Computed values

- FeCoSi₄ in R3̄m: SevenNet-l3i5 (machine-learned potential) Voigt–Reuss–Hill shear modulus 18.15 GPa, VRH-averaged elastic modulus E 52.62 GPa, second-order elastic constant C11 203.9 GPa, second-order elastic constant C12 162.6 GPa, second-order elastic constant C13 153.1 GPa, second-order elastic constant C33 227.3 GPa
- ordered Al₀.₂₅In₀.₇₅N in P4̄3m: PET-OMat-S (machine-learned potential) Voigt–Reuss–Hill shear modulus 69.95 GPa, VRH-averaged elastic modulus E 178.9 GPa, formation energy referenced to the F4̄3m phases of InN and AlN 37.27 meV/atom, Poisson's ratio (Voigt–Reuss–Hill average) 0.279, calculated Vickers hardness (empirical relation) 10.56 GPa, aggregate compressional wave velocity V_P 6.111 km/s
- HfSnS2Se2 in Pm: rev-vdW-DF2 (remark: doubtful) Voigt–Reuss–Hill shear modulus 16.08 GPa, VRH-averaged elastic modulus E 41.38 GPa, Poisson's ratio (Voigt–Reuss–Hill average) 0.287
- Cd₅ZnSe₃Te₃ in Cm: Stillinger-Weber (force field) Voigt–Reuss–Hill shear modulus 25.27 GPa, VRH-averaged elastic modulus E 65.05 GPa, Poisson's ratio (Voigt–Reuss–Hill average) 0.287, aggregate compressional wave velocity V_P 3.821 km/s, transverse sound velocity v_t of the polycrystalline aggregate 2.088 km/s, Debye temperature derived from elastic moduli 223.7 K
- CdHg₂Zn₂Te₅ in Imm2: MACE-MPA-0 (machine-learned potential) Voigt–Reuss–Hill shear modulus 15.43 GPa, VRH-averaged elastic modulus E 40.71 GPa, frequency of the highest optical mode at Γ in the computed cell 164.0 cm^-1, formation energy referenced to the Imm2 phases of Cd₃Zn₂Te₅ and Hg₃Zn₂Te₅ 0.782 meV/atom, Poisson's ratio (Voigt–Reuss–Hill average) 0.319, aggregate compressional wave velocity V_P 3.039 km/s
- Hf₅Zr₂NbN₈ in Pm: PET-OMAD-S (machine-learned potential) Voigt–Reuss–Hill shear modulus 146.4 GPa, VRH-averaged elastic modulus E 369.8 GPa, Poisson's ratio (Voigt–Reuss–Hill average) 0.263
- SnPbGe2Si20 in P1: GFN1-xTB (tight binding) Voigt–Reuss–Hill shear modulus 38.86 GPa, VRH-averaged elastic modulus E 99.63 GPa, frequency of the highest optical mode at Γ in the computed cell 456.8 cm^-1, formation energy referenced to the Cm phases of SnGeSi₁₀ and PbGeSi₁₀ 0.604 meV/atom, Poisson's ratio (Voigt–Reuss–Hill average) 0.282, aggregate compressional wave velocity V_P 6.447 km/s
- Mo2CSi in Pmn21: SevenNet-0 (machine-learned potential) Voigt–Reuss–Hill shear modulus 46.99 GPa, VRH-averaged elastic modulus E 131.1 GPa, Poisson's ratio (Voigt–Reuss–Hill average) 0.395, aggregate compressional wave velocity V_P 6.021 km/s, transverse sound velocity v_t of the polycrystalline aggregate 2.511 km/s, Debye temperature derived from elastic moduli 360.4 K
- Mg₄Zn₂CdO₇ in C2/m: SevenNet-l3i5 (machine-learned potential) Voigt–Reuss–Hill shear modulus 73.06 GPa, VRH-averaged elastic modulus E 189.3 GPa, frequency of the highest optical mode at Γ in the computed cell 557.4 cm^-1, formation energy referenced to the C2/m phases of Mg₄Zn₃O₇ and Mg₄Cd₃O₇ 16.16 meV/atom, Poisson's ratio (Voigt–Reuss–Hill average) 0.295, aggregate compressional wave velocity V_P 7.004 km/s
- ordered Sn₀.₅Si₀.₅O₂ in Pmmm: r2SCAN Voigt–Reuss–Hill shear modulus 124.9 GPa, VRH-averaged elastic modulus E 320.5 GPa, Poisson's ratio (Voigt–Reuss–Hill average) 0.283, aggregate compressional wave velocity V_P 8.444 km/s, transverse sound velocity v_t of the polycrystalline aggregate 4.646 km/s, Debye temperature derived from elastic moduli 713.7 K
- AlAs (aluminum arsenide): PBEsol Voigt–Reuss–Hill shear modulus 39.25 GPa, VRH-averaged elastic modulus E 99.70 GPa, second-order elastic constant C11 107.8 GPa, second-order elastic constant C12 54.55 GPa, second-order elastic constant C44 50.93 GPa, Poisson's ratio (Voigt–Reuss–Hill average) 0.270; vs observed: shear modulus = 42.4 GPa, Young's modulus = 116 GPa, C11 = 119.3 GPa (zinc blende, 300 K), C12 = 57.5 GPa (zincblende), C44 = 57.2 GPa (zinc blende, 300 K), Poisson's ratio = 0.26 (zincblende)
- Na₂AgAl₃O₆ in C2/m: MACE-MPA-0 (machine-learned potential) Voigt–Reuss–Hill shear modulus 66.85 GPa, VRH-averaged elastic modulus E 173.0 GPa, frequency of the highest optical mode at Γ in the computed cell 590.9 cm^-1
- Cd₂Al₃GaS₈ in C2: SevenNet-0 (machine-learned potential) Voigt–Reuss–Hill shear modulus 19.96 GPa, VRH-averaged elastic modulus E 50.48 GPa, frequency of the highest optical mode at Γ in the computed cell 417.9 cm^-1, formation energy referenced to the I4̄ phases of CdGa₂S₄ and CdAl₂S₄ 0.386 meV/atom, Poisson's ratio (Voigt–Reuss–Hill average) 0.265, aggregate compressional wave velocity V_P 4.416 km/s
- Na2ZrSe3 in P-1: MACE-MPA-0 (machine-learned potential) Voigt–Reuss–Hill shear modulus 18.25 GPa, VRH-averaged elastic modulus E 44.94 GPa, frequency of the highest optical mode at Γ in the computed cell 228.0 cm^-1, Poisson's ratio (Voigt–Reuss–Hill average) 0.231, aggregate compressional wave velocity V_P 3.552 km/s, transverse sound velocity v_t of the polycrystalline aggregate 2.100 km/s
- Y₂Re₄Si₂BC in C2/m: MACE-MPA-0 (machine-learned potential) Voigt–Reuss–Hill shear modulus 63.29 GPa, VRH-averaged elastic modulus E 169.6 GPa, frequency of the highest optical mode at Γ in the computed cell 858.6 cm^-1, Poisson's ratio (Voigt–Reuss–Hill average) 0.340, aggregate compressional wave velocity V_P 5.012 km/s, transverse sound velocity v_t of the polycrystalline aggregate 2.467 km/s
- Ni₂TaCo₆Al₃ in Pmm2: EAM (force field) Voigt–Reuss–Hill shear modulus 45.47 GPa, VRH-averaged elastic modulus E 122.5 GPa, frequency of the highest optical mode at Γ in the computed cell 325.5 cm^-1
- Fe₂Co₄Ni in C2/m: PET-OMat-S (machine-learned potential) Voigt–Reuss–Hill shear modulus 60.15 GPa, VRH-averaged elastic modulus E 161.3 GPa, Poisson's ratio (Voigt–Reuss–Hill average) 0.341, aggregate compressional wave velocity V_P 5.357 km/s, transverse sound velocity v_t of the polycrystalline aggregate 2.633 km/s, Debye temperature derived from elastic moduli 394.6 K
- zinc-blende Si₀.₅Ge₀.₅: GFN1-xTB (tight binding) Voigt–Reuss–Hill shear modulus 39.33 GPa, VRH-averaged elastic modulus E 100.7 GPa, second-order elastic constant C11 114.7 GPa, second-order elastic constant C12 57.28 GPa, second-order elastic constant C44 48.59 GPa, Poisson's ratio (Voigt–Reuss–Hill average) 0.280
- ordered SnS₀.₅Se₁.₅ in C2/m: PET-MAD-S 1.6+D3(BJ) (machine-learned potential) Voigt–Reuss–Hill shear modulus 19.72 GPa, VRH-averaged elastic modulus E 50.08 GPa, Poisson's ratio (Voigt–Reuss–Hill average) 0.270
- CdHgSTe in R3m: MACE-MPA-0 (machine-learned potential) Voigt–Reuss–Hill shear modulus 13.13 GPa, VRH-averaged elastic modulus E 35.28 GPa, second-order elastic constant C11 61.11 GPa, second-order elastic constant C12 29.26 GPa, second-order elastic constant C13 24.21 GPa, second-order elastic constant C33 60.66 GPa
- Ti₂N (dititanium nitride) in R3̄m: PET-MAD-S 1.6 (machine-learned potential) Voigt–Reuss–Hill shear modulus 66.49 GPa, VRH-averaged elastic modulus E 176.1 GPa, second-order elastic constant C11 330.3 GPa, second-order elastic constant C12 92.78 GPa, second-order elastic constant C13 80.15 GPa, second-order elastic constant C33 334.4 GPa
- Sc8Cu3AgAl4 in Pm-3m: SevenNet-l3i5 (machine-learned potential) Voigt–Reuss–Hill shear modulus 26.81 GPa, VRH-averaged elastic modulus E 72.36 GPa, frequency of the highest optical mode at Γ in the computed cell 267.9 cm^-1
- ordered Si₀.₈₇₅Ge₀.₁₂₅ in P4̄3m: GFN1-xTB (tight binding) Voigt–Reuss–Hill shear modulus 44.85 GPa, VRH-averaged elastic modulus E 113.8 GPa, enthalpy of mixing ΔH_mix with respect to pure Fd3̄m silicon and Fd3̄m germanium -53.79 meV/atom, Poisson's ratio (Voigt–Reuss–Hill average) 0.269, calculated Vickers hardness (empirical relation) 6.772 GPa, aggregate compressional wave velocity V_P 7.520 km/s
- GaInO₃ in R3̄: PBEsol Voigt–Reuss–Hill shear modulus 74.66 GPa, VRH-averaged elastic modulus E 198.0 GPa, second-order elastic constant C11 323.0 GPa, second-order elastic constant C12 160.0 GPa, second-order elastic constant C13 120.0 GPa, second-order elastic constant C33 272.6 GPa